Calculated properties

BBr<sub>2</sub> + SH dissociation channel of the isolated BBr<sub>2</sub>(SH) molecule by CCSD(T)//ωB97X-D3(BJ) (remark: not checked against measurements) -> bond dissociation energy at 0 K 4.42 eV
non-crystalline InGaZnO<sub>4</sub> formed by cooling at 3 kelvin per picosecond, O atom (bonded to 1 In, 1 Ga and 1 Zn; 3.69 Å from the defect) at interstitial H (charge -1; as a hydroxyl; nearest metals Ga at 2.5 Å, Zn at 2.5 Å, In at 2.6 Å, In at 2.6 Å and Zn at 3.3 Å) by HSE06 on r2SCAN geometries (remark: such values missed their lab check; a learned potential made the glass; it may ionize in a larger cell; metals trap two of the electrons, and in HSE06 such forms are almost never as stable as charge +1) -> quadrupole coupling C_Q of ¹⁷O 4.45 MHz
zinc-blende gallium arsenide (F-43m), Sn-for-As substitution (SnAs), lowest-energy configuration for each charge state by DFT-HSE06 -> transition level above the valence band top at a hydrostatic volume change of -1.5% (0/-1) 0.209 eV, transition level above the valence band top at a hydrostatic volume change of +1.5% (0/-1) 0.209 eV, transition level above the valence band top at -2% biaxial strain in the (001) plane in the most favourable orientation (0/-1) 0.191 eV, transition level above the valence band top at +2% biaxial strain in the (001) plane in the most favourable orientation (0/-1) 0.126 eV, transition level above the valence band top at -1% strain under uniaxial stress along [110] in the most favourable orientation (0/-1) 0.190 eV, transition level above the valence band top at +1% strain under uniaxial stress along [110] in the most favourable orientation (0/-1) 0.194 eV
divanadium nitride (P-31m), interstitial Co atom (Co<sub>i</sub>) by RPBE on r2SCAN geometries (remark: not checked against measurements) -> solution energy (against bulk Co) 3.23 eV
decomposition of adsorbed Mo(C<sub>6</sub>H<sub>6</sub>)<sub>2</sub> to adsorbed Mo(C<sub>6</sub>H<sub>6</sub>) and C<sub>6</sub>H<sub>6</sub> over the molybdenum (110) surface with 1.7 preadsorbed C<sub>6</sub>H<sub>6</sub> per square nanometer, simulation cell of 1.75 nm² in the surface plane by RPBE//rev-vdW-DF2 (remark: the clean surface's value is doubtful; DFT didn't follow the whole path; it binds differently on the clean surface) -> energy of the transition state less that on the clean surface, both relative to the gas 1.33 eV
monoclinic hafnia, P-for-Hf substitution (PHf) by r2SCAN with HSE06 band edges (remark: this method missed its lab check on levels) -> zero phonon line (electron capture at charge 0) 3.00 eV, relaxation energy (electron capture at charge 0) 1.42 eV, mean phonon energy (electron capture at charge 0) 88 meV, lower bound on the Huang Rhys factor (electron capture at charge 0) 16.2, classical barrier to nonradiative capture (electron capture at charge 0) 0.44 eV, emission width at 300 K (electron capture at charge 0) 0.86 eV
gaseous MnI(CO)2⁺, sextet, cation of: dicarbonyliodomanganese by ωB97X-D3(BJ) -> Mn-I distance 2.447 Å, Mn-C distance (center to ligand) 2.286 Å, C-Mn-C angle 117 degrees, C-Mn-I angle 122 degrees
Si(100)-(2×1) bearing one H and one OH per dimer, with the OH groups lined up along one side of the row, etch step (*Si)2(*SiH)Si(OH) + H2O(g) → (*Si)(*SiH)Si(OH)2 + *SiH (H2O breaking the Si-Si back bond), lateral cell area of 1.18 nm² by ωB97M-V//r2SCAN+rVV10 with a CCSD(T) cluster correction (remark: r2SCAN+rVV10 missed its lab check on barriers) -> activation barrier (from the adsorbed state) 1.77 eV, transition-state energy (relative to the separated reactants) 1.15 eV, reverse barrier 1.68 eV
a 4-layer stack of BN in Ab Bc Cb Ac stacking, sites lettered from the bottom, anions in capitals by HSE06 on r2SCAN+rVV10 geometries (remark: not checked against measurements) -> mean electrostatic potential at layer 2's atoms minus layer 1's (from the bottom) 132.8 mV, mean electrostatic potential at layer 3's atoms minus layer 2's (from the bottom) 0.0 mV, mean electrostatic potential at layer 4's atoms minus layer 3's (from the bottom) -132.8 mV
gaseous hydrogen bromide (HBr), Br atom (bonded to H), isolated molecule by r2SCAN on r2SCAN+rVV10 geometries -> Bader charge of Br (ground state) -0.15 e, Bader charge of Br (with the core hole, counting its charge) 0.48 e
clean TiN (100) facet, isopropoxodimethylaluminium adsorbed, lateral cell area: 1.16 nm² by rev-vdW-DF2//r2SCAN+rVV10 (remark: not checked against measurements) -> molecular adsorption energy (negative if bound) -2.44 eV
a-GaZnO (Ga:Zn = 2:1), O atom (bonded to 4 Ga; 3.64 Å from the defect) at interstitial H (charge -1; as a hydroxyl; nearest metals Ga at 2.4 Å, Ga at 2.4 Å, Ga at 2.5 Å, Ga at 2.5 Å and Ga at 2.6 Å) by HSE06 on r2SCAN geometries (remark: such values missed their lab check; a learned potential made the glass; metals trap two of the electrons, and in HSE06 such forms are almost never as stable as charge +1) -> quadrupole coupling C_Q of ¹⁷O 4.36 MHz
diamond-cubic germanium, interstitial He atom (He<sub>i</sub>), at the global minimum of its migration energy profile by DFT-r2SCAN (remark: this method missed its lab check) -> isotropic principal value of the elastic dipole (positive if it expands the crystal) (charge 0) 2.1 eV
H<sub>2</sub>F<sub>3</sub>⁻ attack on a Si(OH)F<sub>2</sub>-OSiH<sub>3</sub> cluster representing SiO<sub>2</sub> with Si–O bond rupture in aqueous medium, plus 3 explicit H2O, etchant conc. 1 M, proceeding associatively by LC-ωPBE-D3(BJ)/SMD//B3LYP-D4 (remark: this method missed its lab check) -> Gibbs energy of the reactant complex relative to the separated reactants (25 °C) 25.1 kJ/mol, Gibbs energy of the first transition state relative to the separated reactants (Si-F forms and 2 H transfers, 25 °C) 32.1 kJ/mol, Gibbs energy of the first intermediate relative to the separated reactants (adduct, 25 °C) 4.4 kJ/mol, Gibbs energy of the second transition state relative to the separated reactants (H transfer, 25 °C) 8.4 kJ/mol, Gibbs energy of the second intermediate relative to the separated reactants (adduct, 25 °C) 9.0 kJ/mol, Gibbs energy of the third transition state relative to the separated reactants (Si-F forms and H transfer, 25 °C) 25.1 kJ/mol
bond scission of adsorbed Ta(CH<sub>3</sub>)<sub>2</sub>Cl<sub>2</sub> that gives Ta(CH<sub>3</sub>)Cl<sub>2</sub>* and CH<sub>3</sub>* on the Al-terminated (110) surface of Al<sub>3</sub>Ta by rev-vdW-DF2 -> Ta-C distance in the transition state (breaking bond) 3.27 Å, magnitude of the transition state's imaginary frequency (rigid slab) 60 cm-1, net Bader charge on the adsorbate in the transition state -1.96 e, zero-point correction to the forward barrier -0.01 eV
loss of H⁺ from the neutral complex [Ru(OH)<sub>4</sub>(H<sub>2</sub>O)<sub>2</sub>] to give [Ru(OH)<sub>5</sub>(H<sub>2</sub>O)]⁻ in water by r2SCAN-D4/SMD//B3LYP-D4 with no outer waters and a literature proton hydration energy (remark: the same calculation in ωB97M-V/SMD missed its lab check; the method's mean absolute error on like measurements is 4.0 log units) -> pKa at 25 °C 7.9
surface-bound Al(CH<sub>3</sub>)F on aluminum-terminated Al<sub>3</sub>Ti(110) by RPBE//rev-vdW-DF2 (remark: the same calculation in rev-vdW-DF2 missed its lab check) -> formation energy (against Al(s), CH4(g), HF(g) and H2(g)) -1.40 eV
an intermediate of the gas-phase insertion AlH(CH3)2 + SiCl2 → Al(SiHCl2)(CH3)2, singlet, with both the old and the new bonds, off the path by PW6B95-D3(BJ)//ωB97X-D3(BJ) (remark: not checked against measurements) -> enthalpy at 298 K relative to the separated reactants -133.6 kJ/mol
polar Pca2₁ Hf<sub>0.5</sub>Zr<sub>0.5</sub>O<sub>2</sub> containing Sr on 3.12% of cation sites together with compensating O-site vacancies on 1.56% of O sites, zero external stress, one Zr<sub>16</sub>Hf<sub>15</sub>SrO<sub>63</sub> SQS supercell, one domain, index 1 for the long axis and 3 for the polar axis, pointing along P relative to fluorite by DFT-r2SCAN (remark: not checked against measurements) -> elastic constant C11 353 GPa, elastic constant C22 377 GPa, elastic constant C33 376 GPa, elastic constant C23 123 GPa, elastic constant C13 106 GPa, elastic constant C12 135 GPa
amorphous In-Ga-Zn-O (In:Ga:Zn = 1:3:2), O atom (bonded to 2 Ga and 1 Zn; 3.61 Å from the defect) at interstitial H (charge -1; as H on metal; nearest metals Ga at 1.5 Å, Zn at 2.6 Å, Ga at 3.0 Å, Ga at 3.0 Å and Ga at 3.1 Å) by DFT-r2SCAN (remark: such values missed their lab check; a learned potential made the glass; usually not the lowest form at this charge) -> quadrupole coupling C_Q of ¹⁷O 4.87 MHz, field-gradient asymmetry η 0.48
TaBe<sub>3</sub> (R-3m), structure optimized with r2SCAN by DFT-HSE06 -> mean Fermi velocity 5.76 ×10⁵ m/s
short-circuited ZrB<sub>2</sub>/wz-AlN/ZrB<sub>2</sub> heterostructure (B-terminated electrodes, all layers (0001)-oriented), 8 cation layers thick, AlB<sub>2</sub>-type ZrB<sub>2</sub> strained to match the film, abrupt interfaces, single domain by self-consistent HSE06 on r2SCAN+rVV10 geometries (remark: not checked against measurements; a hybrid is unreliable in the metal) -> out-of-plane electric field in the film (negative if it opposes the polarization) 7.7 MV/cm
In–P hydrolysis (cluster: In(OH)<sub>2</sub>(H<sub>2</sub>O)-PH<sub>2</sub>, model for: InP, reagent and solvent: water), 1 further explicit water, in pure water, hydrolysis by PBE0-D3(BJ)/SMD//B3LYP-D4 (remark: this method missed its lab check; the change with temperature is unreliable; the metal has fewer neighbors than in many solids, so may react far more easily than its film; the metal may hold too few waters; ωB97M-V's barriers on metals are below measured ones) -> log10 of the Eyring rate per bond in s⁻¹ (80 °C, in pure water) -0.1, log10 of the Eyring rate per bond in s⁻¹ (160 °C, in pure water) 0.9
isolated neutral Br–Cs atom pair, lowest-lying state found, measured from the free-atom dissociation limit by scalar-relativistic CCSD(T) (remark: not checked against measurements) -> interaction energy (1.3 Å apart) 82.85 eV, interaction energy (1.4 Å apart) 57.78 eV, interaction energy (1.5 Å apart) 40.50 eV, interaction energy (1.6 Å apart) 28.62 eV, interaction energy (1.8 Å apart) 13.82 eV, interaction energy (2 Å apart) 5.509 eV
N<sub>2</sub> on hydroxylated h-La<sub>2</sub>O<sub>3</sub>(0001) (10.0 OH/nm²), molecularly adsorbed at 0.83 per nm² by HSE06-D3//r2SCAN+rVV10 (remark: not checked against measurements; one of several forms of this termination; the surface is metastable, as it has a lower form) -> adsorption energy (negative if bound) -0.21 eV
dissociation of TaF<sub>4</sub>Cl into TaF<sub>3</sub>Cl and F in the gas phase by CCSD(T)//ωB97X-D3(BJ) (remark: not checked against measurements) -> bond dissociation energy at 0 K 5.90 eV
gaseous MoMeF5⁻, doublet, anion of: pentafluoro(methyl)molybdenum by ωB97X-D3(BJ) -> lowest Hirshfeld spin population on one F atom -0.01, highest Hirshfeld spin population on one F atom 0.06
substitutional N_O defect at the (010) 180° domain wall of Pca2_1 HfO<sub>2</sub>, same tetragonal distortion in both domains, no polar-layer offset, q = -1, defect at nonpolar parent coordinates (0.25, 0.25, 0.25), 4-coordinate O site, 53 Å² of DW per defect, DW motion without O leaving its cation tetrahedron by r2SCAN+rVV10 (remark: not checked against measurements; uncorrected for its images' field, which can attract the wall) -> barrier for the wall to step through the defect (easier direction) 0.236 eV, barrier for the wall to step through the defect (harder direction) 0.446 eV, highest overall climb for the wall to pass the defect (easier direction) 0.456 eV, highest overall climb for the wall to pass the defect (harder direction) 0.461 eV
isolated neutral Li–Sr atom pair, lowest of the calculated electronic states by scalar-relativistic r2SCAN -> energy of the next electron configuration found above the lowest (0.1 Å apart) 0.35 eV, energy of the next electron configuration found above the lowest (0.125 Å apart) 0.57 eV, energy of the next electron configuration found above the lowest (0.15 Å apart) 0.68 eV, energy of the next electron configuration found above the lowest (0.2 Å apart) 0.66 eV, energy of the next electron configuration found above the lowest (0.25 Å apart) 0.61 eV, energy of the next electron configuration found above the lowest (0.3 Å apart) 0.82 eV
H-terminated Si(001)-(2×1) under +3.0% in-plane strain, reaction Ge (second layer) + Si (top layer) → Ge (top layer) + Si (second layer) (direct exchange between the top two layers; the two bonded atoms swap places directly, with no adatom or vacancy to help), 2.51 nm² slab cell by transition-state theory on HSE06-D3(BJ)//r2SCAN+rVV10 with a ωB97M-V cluster correction (remark: not checked against measurements) -> log10 of the rate constant of crossing the barrier in s⁻¹ (400 °C) -15.1, log10 of the rate constant of crossing the barrier in s⁻¹ (600 °C) -8.4, log10 of the rate constant of crossing the barrier in s⁻¹ (800 °C) -4.1, log10 of the rate constant of crossing the barrier in s⁻¹ (1000 °C) -1.2
gas-phase reaction Si(CH3)2(N(CH3)2)2 + Si(OH)(OSiH3)3 → Si(CH3)2(N(CH3)2)(OSi(OSiH3)3) + HN(CH3)2, second reactant: a molecular model of a lone silanol; surface modeled: silica by transition-state theory with Eckart tunneling on PW6B95-D3(BJ)//ωB97X-D3(BJ) (remark: not checked against measurements; part of the path wasn't followed, so the barrier may be higher) -> log10 of the rate constant in cm³ molecule⁻¹ s⁻¹ (100 °C, high-pressure limit) -21.4, log10 of the rate constant in cm³ molecule⁻¹ s⁻¹ (200 °C, high-pressure limit) -20.8, log10 of the rate constant in cm³ molecule⁻¹ s⁻¹ (300 °C, high-pressure limit) -20.4, log10 of the rate constant in cm³ molecule⁻¹ s⁻¹ (400 °C, high-pressure limit) -20.0
PH<sub>2</sub>* → PH* + H* on Ni/Si-terminated NiSi(111) by optB88-vdW//rev-vdW-DF2 (remark: not checked against measurements) -> reaction energy (each species adsorbed separately) -0.46 eV